Computed values

| crystal | space group | case | method | remark | E − E(C2/m order, 100% unlike pairs) [meV per atom] |
|---|---|---|---|---|---|
| K4CdZnSn2 | C2/m | C2/m chemical order, 33% hetero-pairs | vdW-DF-C09 | doubtful: it includes the strain energy of another functional's geometry | 0.273 |
| Mg3Pb3Cu4In4 | Cm | Cm chemical order, 38% hetero-pairs | r²SCAN | doubtful: it includes the strain energy of another functional's geometry | 12.05 |